CrGeO₃ [#51] (non-spin-polarized) was studied in r2SCAN+rVV10, where its N(E) within ~0.2 eV of EF equals 0.451 states/eV per atom and its total energy with respect to the ferromagnetically initialized calculation equals 1509 meV per Cr atom. Within WC, ZnPd₂Y [#194] is found to have a N(E) within ~0.2 eV of EF of 0.464 states/eV per atom. Within HSE06, InZn₂La₄ [#166] is found to have a N(E) within ~0.2 eV of EF of 0.877 states/eV per atom, a C11 of 60.39 GPa, a C12 of 35.87 GPa, a C13 of 14.05 GPa, a C33 of 79.42 GPa and a C44 of -3.05 GPa. Within HSE06, Al₆Ga₂Ir [#189] is found to have a N(E) within ~0.2 eV of EF of 0.227 states/eV per atom. NaNi2Ga [P63/mmc] was studied in PBEsol, where its N(E) within ~0.2 eV of EF equals 0.603 states/eV per atom, its Hill-averaged shear modulus GH equals 25.83 GPa, its Hill Young's modulus EH equals 65.53 GPa, its C11 equals 183.1 GPa, its C12 equals 70.56 GPa and its C13 equals -1.77 GPa. Rh₂SrSiGe [#107] was studied in HISS, where its N(E) within ~0.2 eV of EF equals 0.197 states/eV per atom and its total energy with respect to the Cm structure equals -2.13 meV per atom. Cd3BN3 [P4/mmm] was studied in PBEsol, where its N(E) within ~0.2 eV of EF equals 0.082 states/eV per atom, its Hill-averaged shear modulus GH equals 31.25 GPa, its Hill Young's modulus EH equals 86.15 GPa, its C11 equals 204.4 GPa, its C12 equals 95.38 GPa and its C13 equals 73.48 GPa. Ag₃IrSr₄ [#166] was studied in LDA, where its N(E) within ~0.2 eV of EF equals 0.500 states/eV per atom. Within HISS+SOC, Bi₂Hf₆As [#189] is found to have a N(E) within ~0.2 eV of EF of 0.474 states/eV per atom. Pd₂Ge [#129] (under biaxial strain of +2.4% in the (001) plane) was studied in PBEsol, where its N(E) within ~0.2 eV of EF equals 0.211 states/eV per atom, its E(ε) − E(0) equals 12.40 meV per atom and its average in-plane stress (σxx + σyy)/2 (tensile > 0) equals 5.278 GPa. Au₂Te₂Se [#12] was studied in AM05 (remark: doubtful: the cells may differ in a second way, such as a distortion that only some of them made, so their differences needn't come from the stated change), where its N(E) within ~0.2 eV of EF equals 0.498 states/eV per atom. SnRu₆Cr [#123] was studied in r2SCAN, where its N(E) within ~0.2 eV of EF equals 1.266 states/eV per atom. Zr5W3 [P4/mmm] was studied in LAK, where its N(E) within ~0.2 eV of EF equals 1.330 states/eV per atom. Within PBEsol, Mo2GaC [P-6m2] (+0.75% shear strain between [1-100] and [11-20]) (remark: doubtful: the average over energy may be far from the value at the Fermi level itself, and can even change the other way) is found to have a N(E) within ~0.2 eV of EF of 0.561 states/eV per atom. Rh₆VNb [#187] was studied in HSE06, where its N(E) within ~0.2 eV of EF equals 0.474 states/eV per atom. Ni₃Pt₂CoFe₂ [#47] (at a pressure of 4 GPa) was studied in revTPSS, where its N(E) within ~0.2 eV of EF equals 0.567 states/eV per atom, its spin polarization near the Fermi level equals -39.52 % and its highest spin magnetic moment among all atomic sites equals 3.000 μ_B. Within PBEsol, Cr3B4 [Immm] (at 8 GPa) is found to have a N(E) within ~0.2 eV of EF of 0.619 states/eV per atom. Within MS2, RhMn₅ [#123] is found to have a N(E) within ~0.2 eV of EF of 0.836 states/eV per atom, a spin polarization near the Fermi level of -40.34 % and a highest spin magnetic moment among all atomic sites of 3.868 μ_B. FePd7 [Fm-3m] (+2.25% biaxial strain in the (110) plane, other dimensions held) was studied in HSE06, where its N(E) within ~0.2 eV of EF equals 0.482 states/eV per atom, its spin polarization near the Fermi level equals -63.36 % and its highest spin magnetic moment among all atomic sites equals 3.856 μ_B. Within mBEEF, Al₃InN₂As₂ [#8] (at a pressure of 3 GPa) (remark: doubtful: the average over energy may be far from the value at the Fermi level itself, and can even change the other way) is found to have a N(E) within ~0.2 eV of EF of 0.042 states/eV per atom. Sr3Mg3In2Ga [P-62m] was studied in PBEsol (remark: doubtful), where its N(E) within ~0.2 eV of EF equals 0.626 states/eV per atom. Ni₂PdRhGe₂ [#99] (uniaxial strain ∥ [100]: +1.5%) was studied in LAK, where its N(E) within ~0.2 eV of EF equals 0.384 states/eV per atom. Within optB86b-vdW, A15 AuV₃ [#223] is found to have a N(E) within ~0.2 eV of EF of 1.794 states/eV per atom. Within PBEsol, β-MoGe2 [I4/mmm] is found to have a N(E) within ~0.2 eV of EF of 0.233 states/eV per atom and an average vF of 3.995 10⁵ m/s.